Calculated properties

Task: estimate the DFT-r2SCAN result for Sr2CaIn2As4 (C2/m, #12).
Answer: mean electron mass 0.33 m_e

Task: estimate the DFT-PBEsol result for ordered Ta0.25Nb0.75O2F (Pmm2, #25) (remark: doubtful).
Answer: mean electron mass 0.62 m_e

Task: estimate the DFT-r2SCAN result for Cs2Ga2As2O (C2/m, #12).
Answer: mean electron mass 0.30 m_e

Task: estimate the DFT-r2SCAN result for B7N4P3 (Cm).
Answer: mean electron mass 0.47 m_e

Q: What does AM05 give for Na2CdSiSe3S (Cm, #8)?
A: The mean electron mass is 0.21 m_e.

Task: estimate the DFT-PBEsol result for MgCdZnSe3 (Imm2).
Answer: mean electron mass 0.11 m_e

Q: What does DFT (LDA) give for a sheet of MoTe2 (P-6m2) (2 layers)?
A: The mean electron mass is 0.53 m_e.

Q: What does GAM give for Rb2NbO3F (I4mm, #107) (remark: doubtful)?
A: The mean electron mass is 0.46 m_e.

Task: estimate the mBEEF result for ordered Hf0.8Zr0.2SSe (Cm, #8) (remark: doubtful).
Answer: mean electron mass 0.61 m_e

Q: What does DFT-PBEsol give for RbKZnSi (Amm2, #38)?
A: The mean electron mass is 0.70 m_e.

Q: What does PBEsol+D3 give for Se5S3 (P1, #1) (remark: doubtful: the gap is so narrow that the bands may be inverted)?
A: The mean electron mass is 0.18 m_e.

Q: What does DFT-r2SCAN give for Li3CuCl4 (R3m, #160)?
A: The mean electron mass is 0.47 m_e.

Task: estimate the DFT-PBEsol result for K2Au2ZrS4 (C222, #21).
Answer: mean electron mass 0.29 m_e

Task: estimate the r²SCAN+D3(BJ) result for a sheet of As2OS2 (P1) (2 layers).
Answer: mean electron mass 1.42 m_e

Task: estimate the DFT-PBEsol result for K3Na3As2PH3 (R3, #146).
Answer: mean electron mass 0.22 m_e

Task: estimate the DFT-PBEsol result for Mg2Zn3S4O (C2, #5).
Answer: mean electron mass 0.21 m_e

Q: What does DFT-PBEsol give for ordered RbO2I0.25Cl0.75 (Imm2, #44)?
A: The mean electron mass is 0.84 m_e.

Q: What does DFT-PBEsol give for ordered Sr0.5Ca0.5InAlTe2.5Se1.5 (P1, #1)?
A: The mean electron mass is 0.21 m_e.

Task: estimate the DFT-PBEsol result for K5CuBi2 (R-3m, #166).
Answer: mean electron mass 0.13 m_e

Task: estimate the DFT-HSE06 result for ordered Mg0.5Cd0.5Se (P-4m2, #115).
Answer: mean electron mass 0.17 m_e

Q: What does rVV10 give for InTaOBr4 (C2, #5)?
A: The mean electron mass is 0.69 m_e.

Task: estimate the vdW-DF2 result for Rb2Hg4ScAlTe8 (P222, #16).
Answer: mean electron mass 0.27 m_e

Q: What does DFT-PBEsol give for Na3WO3F3 (R3, #146)?
A: The mean electron mass is 2.43 m_e.

Q: What does MGGAC give for ordered Ba2Hf0.5Zr0.5O4 (Cmmm, #65) (remark: doubtful)?
A: The mean electron mass is 0.55 m_e.

Q: What does DFT-PBEsol give for Ba2Y2TeSe3H2 (Fmmm, #69)?
A: The mean electron mass is 0.37 m_e.

Task: estimate the DFT-r2SCAN result for Ag2AlF5 (Immm, #71).
Answer: mean electron mass 0.57 m_e

Q: What does BEEF-vdW give for Hf2ZrSnS8 (C2/m, #12)?
A: The mean electron mass is 0.59 m_e.

Task: estimate the AK13 result for ordered K0.75Rb0.25LiTe (I4mm, #107) (remark: doubtful).
Answer: mean electron mass 0.74 m_e

Task: estimate the DFT-r2SCAN result for ZrSnGe2Si4O16 (Cm, #8).
Answer: mean electron mass 0.49 m_e

Task: estimate the DFT-r2SCAN result for Hf2SnN4 (Cmcm).
Answer: mean electron mass 0.61 m_e

Task: estimate the SCAN+rVV10 result for Cs3K3H4F2 (C2) (remark: doubtful).
Answer: mean electron mass 0.81 m_e

Q: What does OFR2 give for BaSbO3 (C2/m, #12) (remark: doubtful)?
A: The mean electron mass is 0.27 m_e.